Calculated properties

DFT-PBEsol run on hexagonal lithium bismuthide (space group No. 194), (0001)-oriented surface, d_slab = 8.5 Å finished: E_vac − E_VBM = 3.11 eV; vs lab value: Li3Bi (Fm-3m): ionisation energy 3.6 eV (photoemissive threshold)
DFT (LDA) run on MoSe2, sheet finished: E_vac − E_VBM = 5.76 eV
PBE+D3(BJ) run on indium antimonide, film, in (110) orientation,, t ≈ 12 Å, outermost Sb atoms replaced with P finished: E_vac − E_VBM = 4.64 eV
WC run on trigonal Ge3SSeTe (space group No. 156), (11-20)-oriented surface, d_slab = 5.9 Å finished: E_vac − E_VBM = 4.67 eV
DFT-PBEsol run on ZrSiC2 (space group R3m), (11-20) surface, 9.9 Å film finished: E_vac − E_VBM = 3.66 eV
DFT-PBEsol run on Ga2AlN3 (space group P3m1), (11-20) surface, 4.7 Å film finished: E_vac − E_VBM = 5.49 eV
DFT-PBE run on Ge5STe4 (space group Cm), (010) surface, 6.1 Å film finished: E_vac − E_VBM = 4.63 eV
HSEsol run on PbSn2GeSe4, atomically thin sheet (remark: doubtful) finished: E_vac − E_VBM = 4.73 eV